Q: What does HSE06 give for a neutral vacancy on the indium sublattice (V(In)) in tetragonal InNb2Ru3 (P4/mmm) (24-atom cell, from the pure elements) (remark: doubtful: it includes the strain energy of another functional's geometry)?
A: The energy of formation is 1.31 eV.

Q: What does PBEsol give for a neutral vacancy on the indium sublattice (V(In)) in tetragonal Au7In2MnSb2 (I4/mmm) (24-atom cell, from the pure elements) (remark: not the ground state)?
A: The energy of formation is 1.35 eV.

Task: estimate the r2SCAN result for the neutral boron interstitial (B(i)) in rhombohedral AsCa2Rh3 (R-3m) (24-atom cell, from the pure elements).
Answer: energy of formation 1.46 eV

Task: estimate the r2SCAN-L result for the neutral lithium interstitial (Li(i)) in orthorhombic MoTe8Ti2W (Pmm2) (24-atom cell, from the pure elements) (remark: doubtful: it includes the strain energy of another functional's geometry).
Answer: energy of formation -1.26 eV

Q: What does PBEsol give for a neutral vacancy on the tellurium sublattice (V(Te)) (site 3 of 3) in monoclinic S3Se2Te3Zn8 (Pm) (32-atom cell, from the pure elements)?
A: The energy of formation is 2.63 eV.

Q: What does PBEsol give for neutral aluminum on the titanium site (Al(Ti)) (next to 6 Al, 1 Pt and 7 Ru) in rhombohedral Al3PtRu4Ti2 (R3m) (30-atom cell, from the pure elements)?
A: The energy of formation is 0.36 eV.

Q: What does HSE06 give for a neutral vacancy on the niobium sublattice (V(Nb)) in monoclinic Co4NbTi (C2/m) (36-atom cell, from the pure elements) (remark: doubtful: it includes the strain energy of another functional's geometry)?
A: The energy of formation is 2.64 eV.

Task: estimate the r2SCAN result for a neutral vacancy on the palladium sublattice (V(Pd)) in hexagonal PdZn5 (P-62m) (36-atom cell, Pd-rich).
Answer: energy of formation 1.95 eV

Task: estimate the r2SCAN result for a neutral Co-on-Cu antisite in CoNi2Cu (P4/mmm) (32-atom cell, from the pure elements).
Answer: energy of formation -0.05 eV

Q: What does r2SCAN give for a neutral Fe-on-Pt antisite (site 1 of 4) in Zr2FePt9 (P4/mmm) (24-atom cell, from the pure elements) (remark: not the ground state)?
A: The energy of formation is 0.00 eV.

Q: What does r2SCAN give for a neutral vacancy on the oxygen sublattice (V(O)) (next to 2 Ga and 2 Mg) in rhombohedral AlGa3Mg2O8 (R3m) (28-atom cell, from the pure elements)?
A: The energy of formation is 5.79 eV.

Q: What does r2SCAN give for a neutral Se vacancy in AgMnSe2 (P-3m1) (36-atom cell, from the pure elements)?
A: The energy of formation is 1.28 eV.

Q: What does rVV10 give for a neutral Rh vacancy in TiRhAl5 (P4/mmm) (28-atom cell, from the pure elements) (remark: doubtful: it includes the strain energy of another functional's geometry)?
A: The energy of formation is 2.67 eV.

Task: estimate the PBEsol result for a neutral vacancy on the hydrogen sublattice (V(H)) in trigonal AlBaHSn (P3m1) (36-atom cell, from the pure elements) (remark: doubtful).
Answer: energy of formation 0.77 eV

Task: estimate the TPSS result for a neutral Sb vacancy (next to 3 Cu) in Sr2NiCuSb2 (P-6m2) (24-atom cell, from the pure elements) (remark: doubtful: it includes the strain energy of another functional's geometry).
Answer: energy of formation 3.19 eV

Task: estimate the r2SCAN result for neutral titanium on the aluminum site (Ti(Al)) in cubic AlMoTiW (F-43m) (32-atom cell, from the pure elements).
Answer: energy of formation -0.37 eV